Simulation summary

r²SCAN+rVV10 run on monoclinic bismuth disulfide (BiS2) (P21) finished: calculated smallest direct gap including spin–orbit coupling (SOC) = 0.74 eV
HSE06 run on monoclinic PdMnO4 (C2/m), (100) face, 2 O termination above MnPd, from the bulk band edges finished: conduction band minimum below the vacuum level = 6.17 eV
HSE06 run on rhombohedral chromic oxide (Cr2O3) (R-3c), (01-12) face, O termination above Cr, from the bulk band edges finished: E_vac − E_VBM = 6.73 eV
HSE06 run on beta-Ga2O3 (C2/m), In on Ga's site next to N on O's site (remark: shallow levels aren't counted) finished: lowest stable charge state = -1 e
r²SCAN+rVV10 run on tetragonal indium bismuthide (InBi) (P4/nmm), isolated Mo solute atom (remark: it replaces In) finished: solution enthalpy at the solid solubility limit = 2.62 eV, volume change of the host lattice = -4.8 Å³ per solute atom, magnetic moment m of the solute = 2.0 μB
r²SCAN with HSE06 band edges run on RuAsSe (P21), F on Se's site, site 2a at 0.35 0.88 0.88 finished: emission FWHM at 300 K for hole capture in charge state 0 = 0.29 eV
r²SCAN+rVV10 with HSE06 band edges run on triclinic C9H21P (P-1), N_C defect, atomic position 2i: 0.22, 0.33, 0.44 finished: (0/+1) CTL above the VBM = 2.26 eV, (0/+1) CTL below the CBM = 3.36 eV, (-1/0) CTL above the VBM = 2.99 eV, (-1/0) CTL below the CBM = 2.63 eV
r²SCAN run on cubic Pd3Np (Pm-3m), (111) face, Pd3Np termination above Pd3Np finished: surface energy γ = 1.41 J m⁻²
r²SCAN with HSE06 band edges run on β-zinc diphosphide (P21/c), Ge_P defect, 4e Wyckoff site, (x, y, z) = (0.08, 0.74, 0.89) (remark: further charges may be stable) finished: ZPL position for hole capture by a center of charge -1 = 0.97 eV, relaxation energy E_rel (hole capture, initial charge -1) = 0.14 eV, average phonon energy ⟨ħω⟩ for hole trapping at a defect of charge -1 = 30 meV, Huang–Rhys factor S (lower bound, hole capture, q = -1) = 4.8, classical hole capture barrier from the configuration coordinate diagram (initial charge -1) = 1.21 eV, luminescence band maximum for radiative capture of a hole by the defect with charge -1 = 0.83 eV
r²SCAN+rVV10 with HSE06 band edges run on rocksalt lead(II) telluride, Pb_Te defect finished: ZPL position for hole capture by a center of charge +3 = 0.65 eV, relaxation energy E_rel (hole capture, initial charge +3) = 0.15 eV, average phonon energy ⟨ħω⟩ for hole trapping at a defect of charge +3 = 10 meV, Huang–Rhys factor S (lower bound, hole capture, q = +3) = 15.6, classical hole capture barrier from the configuration coordinate diagram (initial charge +3) = 0.39 eV, luminescence band maximum for radiative capture of a hole by the defect with charge +3 = 0.49 eV
r²SCAN+rVV10 run on monoclinic AlH2P3O10·2H2O (P2/c), (100) face, H termination above H and 2 O, from the bulk band edges finished: E_vac − E_VBM = 8.30 eV
r²SCAN+rVV10 run on rhombohedral UH2Cl2 (R-3m) finished: center-to-center distance between adjacent layers in the bulk = 6.98 Å, shortest interlayer contact = 3.63 Å